Calculated properties

Crystal & Symmetry & Case & Theory & Remark & Result \\
\hline
vaterite CCaO$_{3}$ (Ama2 model) & - & +2% (001) biaxial strain, out-of-plane dimension fixed & GGA-PBE & - & avg. NN distance r$_{NN}$ 1.520 Å; shortest Ca–neighbor distance in the first coordination shell 2.395 Å; maximum first-shell Ca–neighbour separation r$_{max}$ 2.490 Å \\
LiNaNb$_{2}$O$_{6}$ & R3, No. 146 & +2% (11$\bar{2}$0) biaxial strain, out-of-plane dimension fixed & GGA-PBEsol & - & avg. NN distance r$_{NN}$ 1.955 Å; shortest Nb–neighbor distance in the first coordination shell 1.876 Å; maximum first-shell Nb–neighbour separation r$_{max}$ 2.184 Å \\
NiPd$_{3}$Si$_{8}$ & Pmmm, No. 47 & at the lattice parameters of Co$_{3}$NiSi$_{8}$ & GGA-PBE & - & avg. NN distance r$_{NN}$ 2.278 Å; ⟨d⟩ from the Pd site to its 8 NNs 2.356 Å \\
Co$_{2}$Ni$_{3}$Si$_{10}$ & R$\bar{3}$m, No. 166 & uniaxial ε_[0001] = +1.5%, ε$_{⊥}$ = 0 & GGA-PBEsol & - & avg. NN distance r$_{NN}$ 2.302 Å; shortest Ni–neighbor distance in the first coordination shell 2.312 Å; maximum first-shell Ni–neighbour separation r$_{max}$ 2.400 Å \\
InN$_{7}$Sc$_{4}$Y$_{2}$ & R3m, No. 160 & +3% (11$\bar{2}$0) biaxial strain, out-of-plane dimension fixed & GGA-PBE & - & avg. NN distance r$_{NN}$ 2.351 Å; shortest N–neighbor distance in the first coordination shell 2.299 Å; maximum first-shell N–neighbour separation r$_{max}$ 2.468 Å \\
Fe2SeTe & Pmmn & -2.4% uniaxial strain along [001], other dimensions held & GGA-PBEsol & - & avg. NN distance r$_{NN}$ 2.453 Å; shortest Se–neighbor distance in the first coordination shell 2.409 Å; maximum first-shell Se–neighbour separation r$_{max}$ 2.490 Å \\
Al2Ti & Immm & on the lattice of Al2Cu & GGA-PBE & - & avg. NN distance r$_{NN}$ 2.718 Å; ⟨d⟩ from the Ti site to its 12 NNs 2.757 Å \\
AgLiNd$_{2}$P$_{4}$ & P$\bar{4}$m2, No. 115 & at the lattice parameters of LiNd$_{2}$AgAs$_{4}$ & GGA-PBE & - & avg. NN distance r$_{NN}$ 2.803 Å; ⟨d⟩ from the P site to its 8 NNs 2.915 Å \\
HfN$_{3}$W$_{2}$ & P$\bar{3}$m1, No. 164 & at the lattice parameters of HfTi$_{2}$N$_{3}$ & GGA-PBEsol & - & avg. NN distance r$_{NN}$ 2.136 Å; ⟨d⟩ from the W site to its 6 NNs 2.150 Å \\
Ba2PbSn3O9 & P4/mmm & +1.2% shear strain between [100] and [001] & GGA-PBE & - & avg. NN distance r$_{NN}$ 2.245 Å; shortest Ba–neighbor distance in the first coordination shell 2.935 Å; maximum first-shell Ba–neighbour separation r$_{max}$ 2.972 Å \\
AuPdSn$_{2}$ & P$\bar{3}$m1, No. 164 & uniaxial ε_[0001] = +1.5%, ε$_{⊥}$ = 0 & GGA-PBE & - & avg. NN distance r$_{NN}$ 2.818 Å; shortest Pd–neighbor distance in the first coordination shell 2.796 Å; maximum first-shell Pd–neighbour separation r$_{max}$ 2.882 Å \\
S$_{4}$SeTe$_{3}$Ti$_{4}$ & Pm, No. 6 & at the lattice parameters of Mo$_{4}$S$_{4}$SeTe$_{3}$ & r²SCAN+D3(BJ) & - & avg. NN distance r$_{NN}$ 2.471 Å; ⟨d⟩ from the Ti site to its 6 NNs 2.547 Å \\
MoO$_{6}$Zr & Pmm2, No. 25 & -3% (100) biaxial strain, out-of-plane dimension fixed & GGA-PBEsol & - & avg. NN distance r$_{NN}$ 1.882 Å; shortest Mo–neighbor distance in the first coordination shell 1.738 Å; maximum first-shell Mo–neighbour separation r$_{max}$ 1.940 Å \\
As$_{3}$Ga$_{2}$In & Imm2, No. 44 & +1% (010) biaxial strain, out-of-plane dimension fixed & GGA-PBEsol & - & avg. NN distance r$_{NN}$ 2.490 Å; shortest As–neighbor distance in the first coordination shell 2.462 Å; maximum first-shell As–neighbour separation r$_{max}$ 2.646 Å \\
PbSeO3 & - & sheet, -0.75% biaxial strain in its plane & GGA-PBEsol & - & avg. NN distance r$_{NN}$ 1.830 Å; separation of the outermost nuclei along the surface normal 2.682 Å; shortest Se–neighbor distance in the first coordination shell 1.678 Å; maximum first-shell Se–neighbour separation r$_{max}$ 1.744 Å \\
FeLi$_{2}$Ni$_{3}$O$_{8}$ & R$\bar{3}$m, No. 166 & uniaxial ε_[0001] = +3%, ε$_{⊥}$ = 0 & GGA-PBEsol & doubtful & avg. NN distance r$_{NN}$ 1.909 Å; shortest Li–neighbor distance in the first coordination shell 1.957 Å; maximum first-shell Li–neighbour separation r$_{max}$ 1.979 Å \\
chalcopyrite AgGaSe$_{2}$ & - & uniaxial ε_[100] = +1.6%, ε$_{⊥}$ = 0 & GGA-PBEsol & - & avg. NN distance r$_{NN}$ 2.490 Å; shortest Ga–neighbor distance in the first coordination shell 2.446 Å; maximum first-shell Ga–neighbour separation r$_{max}$ 2.448 Å \\
O$_{9}$Pb$_{3}$Ti$_{2}$Zr & Pmm2, No. 25 & +2% (001) biaxial strain, out-of-plane dimension fixed & GGA-PBEsol & - & avg. NN distance r$_{NN}$ 2.026 Å; shortest Ti–neighbor distance in the first coordination shell 1.743 Å; maximum first-shell Ti–neighbour separation r$_{max}$ 2.052 Å \\
Bi$_{4}$GeTe$_{7}$ & P$\bar{3}$m1, No. 164 & uniaxial ε_[1$\bar{1}$00] = -2.25%, ε$_{⊥}$ = 0 & rVV10 & - & avg. NN distance r$_{NN}$ 3.090 Å; shortest Te–neighbor distance in the first coordination shell 3.031 Å; maximum first-shell Te–neighbour separation r$_{max}$ 3.314 Å \\
CSi & I$\bar{4}$m2, No. 119 & +2% (001) biaxial strain, out-of-plane dimension fixed & GGA-PBEsol & - & avg. NN distance r$_{NN}$ 1.837 Å; shortest C–neighbor distance in the first coordination shell 1.744 Å; maximum first-shell C–neighbour separation r$_{max}$ 1.889 Å \\
LiSbSe$_{2}$ & Cm, No. 8 & +3% (001) biaxial strain, out-of-plane dimension fixed & DFT-LDA & - & avg. NN distance r$_{NN}$ 2.636 Å; shortest Sb–neighbor distance in the first coordination shell 2.536 Å; maximum first-shell Sb–neighbour separation r$_{max}$ 3.126 Å \\
CrO$_{3}$Y & Pm$\bar{3}$m, No. 221 & at the lattice parameters of YTiO$_{3}$ & GGA-PBEsol & - & avg. NN distance r$_{NN}$ 2.080 Å; ⟨d⟩ from the Cr site to its 6 NNs 1.921 Å \\
GeSe$_{8}$SiSn$_{2}$ & - & atomically thin sheet, biaxial in-plane strain ε = +1.2% & GGA-PBE & - & avg. NN distance r$_{NN}$ 2.579 Å; separation of the outermost nuclei along the surface normal 3.104 Å; shortest Sn–neighbor distance in the first coordination shell 2.720 Å; maximum first-shell Sn–neighbour separation r$_{max}$ 2.742 Å \\
S$_{8}$Sn$_{2}$TiZr & P2/m, No. 10 & +1.6% (001) biaxial strain, out-of-plane dimension fixed & PBE+D3(BJ) & - & avg. NN distance r$_{NN}$ 2.526 Å; shortest S–neighbor distance in the first coordination shell 2.468 Å; maximum first-shell S–neighbour separation r$_{max}$ 2.641 Å \\
As$_{5}$Ga$_{3}$In$_{2}$ & I$\bar{4}$m2, No. 119 & uniaxial ε_[110] = +2.25%, ε$_{⊥}$ = 0 & GGA-PBEsol & - & avg. NN distance r$_{NN}$ 2.519 Å; shortest Ga–neighbor distance in the first coordination shell 2.491 Å; maximum first-shell Ga–neighbour separation r$_{max}$ 2.498 Å \\
rhombohedral BaTiO3 & R3m & +1.6% biaxial strain in the (10-10) plane, other dimensions held & GGA-PBE & - & avg. NN distance r$_{NN}$ 2.049 Å; shortest O–neighbor distance in the first coordination shell 1.860 Å; maximum first-shell O–neighbour separation r$_{max}$ 1.866 Å \\
TiMoSe4 & P-6m2 & on the lattice of WMoSe4 & PBE+D3(BJ) & - & avg. NN distance r$_{NN}$ 2.525 Å; ⟨d⟩ from the Ti site to its 6 NNs 2.523 Å \\
Sc12MnCoTe4 & P-62m & +2.25% biaxial strain in the (0001) plane, other dimensions held & GGA-PBEsol & - & avg. NN distance r$_{NN}$ 2.833 Å; shortest Co–neighbor distance in the first coordination shell 2.596 Å; maximum first-shell Co–neighbour separation r$_{max}$ 2.596 Å \\
TiPtS4 & P2/m & on the lattice of HfPtS4 & PBE+D3(BJ) & - & avg. NN distance r$_{NN}$ 2.421 Å; ⟨d⟩ from the Ti site to its 6 NNs 2.454 Å \\
Mn$_{2}$N$_{2}$Ni$_{3}$Pd$_{3}$ & P4mm, No. 99 & at the lattice parameters of Pd$_{3}$Ni$_{3}$Zn$_{2}$N$_{2}$ & GGA-PBE & - & avg. NN distance r$_{NN}$ 2.094 Å; ⟨d⟩ from the Mn site to its 12 NNs 2.807 Å \\
N$_{2}$TaTi & P3m1, No. 156 & +2.4% (0001) biaxial strain, out-of-plane dimension fixed & r2SCAN meta-GGA & - & avg. NN distance r$_{NN}$ 2.004 Å; shortest Ta–neighbor distance in the first coordination shell 2.033 Å; maximum first-shell Ta–neighbour separation r$_{max}$ 2.136 Å \\
Ag$_{2}$AsFO$_{3}$ & C2/c, No. 15 & uniaxial ε_[100] = -4.5%, ε$_{⊥}$ = 0 & GGA-PBEsol & - & avg. NN distance r$_{NN}$ 1.877 Å; shortest Ag–neighbor distance in the first coordination shell 2.282 Å; maximum first-shell Ag–neighbour separation r$_{max}$ 2.682 Å \\